DFT results

C<sub>14</sub>H<sub>14</sub>N<sub>2</sub>O<sub>2</sub>S<sub>2</sub> [P-1] was studied in r²SCAN+SOC, where its VB spin splitting equals 0.00 meV, its coefficient α of the SOC-induced valence-band spin splitting equals 0.00 eV Å, its SOC-induced conduction-band spin splitting equals 0.00 meV and its spin-splitting coefficient α for conduction electrons equals 0.00 eV Å.
Within r²SCAN+SOC, C22H22N2O6 [P-1] is found to have a VB spin splitting of 0.00 meV, a coefficient α of the SOC-induced valence-band spin splitting of 0.00 eV Å, a SOC-induced conduction-band spin splitting of 0.00 meV and a spin-splitting coefficient α for conduction electrons of 0.00 eV Å.
Within r²SCAN+SOC, K<sub>2</sub>NaInAs<sub>2</sub> [Ibam] is found to have a VB spin splitting of 0.00 meV, a coefficient α of the SOC-induced valence-band spin splitting of 0.00 eV Å, a SOC-induced conduction-band spin splitting of 0.00 meV and a spin-splitting coefficient α for conduction electrons of 0.00 eV Å.
Within r²SCAN+SOC, TlPt<sub>2</sub>S<sub>3</sub> [P-3m1] is found to have a VB spin splitting of 0.00 meV, a coefficient α of the SOC-induced valence-band spin splitting of 0.00 eV Å, a SOC-induced conduction-band spin splitting of 0.00 meV and a spin-splitting coefficient α for conduction electrons of 0.00 eV Å.